Simulation summary

compound  space group  case  functional  remark  ΔHf [eV per atom]
MgAs2O5  Cmcm  -  DFT (PBEsol)  -  -1.5
TiHfCO  R3m  -  TPSS  doubtful: it includes the strain energy of another functional's geometry  -1.9
In4TeSe2S  Fmm2  -  DFT (PBE)  -  -0.4
YbGePCl  R3m  -  rev-vdW-DF2  -  -1.3
MgHgSeTe  P3m1  -  DFT-LDA  doubtful: it includes the strain energy of another functional's geometry  -0.5
TiWAl4  Amm2  -  revTPSS  doubtful: it includes the strain energy of another functional's geometry  -0.2
ZnGeSe2  -  sheet  PET-OMat-S (machine-learned potential)  -  -0.3
ordered PbS0.5Se0.5  R-3m  -  PET-OMat-S (machine-learned potential)  -  -0.6